Formula  Symmetry  Method  Modulus of rigidity (G) [GPa]  Young's modulus E [GPa]
Rh₂WO₆  P312, #149  r2SCAN+U  104  271
RhO₂ (rhodium dioxide)  P4₂/mnm, #136  r²SCAN  90  243
CsAu (cesium auride)  Fm-3m, #225  r²SCAN  4  11
BiBr₃ (bismuth bromide)  R-3c, #167  r²SCAN  11  28
Ti₅Ru₅Sb  P3m1, #156  r2SCAN+rVV10  92  239
Ba3Al7Si16  P-43n  r²SCAN  28  74
BaBi₆O  R-3m, #166  r²SCAN  12  32
PbBiMnO4  P-421c  r2SCAN+U  16  44
MgCo2O4  P4122  r²SCAN  85  223
TaVO₄  I4₁/a, #88  r2SCAN+U  106  275
RaSn3  P63/mmc  r²SCAN  14  38
RhGa₆  C2/c, #15  r²SCAN  27  74
TaFe₂Ru₉Ga₆  P-31m, #162  r²SCAN  112  289
As₄S₃ (tetraarsenic trisulfide)  R3m, #160  r2SCAN+rVV10  9  21
WReB₄  Pmmn, #59  r²SCAN  283  663
Cu₂₆OTe₂₀  Pm, #6  r²SCAN  19  51
BaSrSi  F-43m, #216  r2SCAN+rVV10  14  36
LiMgAg₆  Fm-3m, #225  r²SCAN  16  44
KSi2As3  C2/c  r²SCAN  21  53
InPb₄Bi  Amm2, #38  r²SCAN  9  25
BaCu2O  P4/nmm  r²SCAN  16  45
Cs₃KRe₂N₆  Aem2, #39  r²SCAN  14  37
Co₃Mn₅O₉  P2₁, #4  r2SCAN+U  35  96
LaSc₂Te₄  Cmcm, #63  r2SCAN+rVV10  27  69